Simulation summary

At the PET-OMAD-S (machine-learned potential) level, GaP in P63/mmc shows a ΔE relative to the ZB phase of 377.6 meV atom⁻¹.